First-principles data

Formula; Symmetry; Method; Calculated band gap [eV]
tetragonal Ga₂In₃ZnRh₈Ti₂; I4/mmm; r2SCAN meta-GGA; 0.00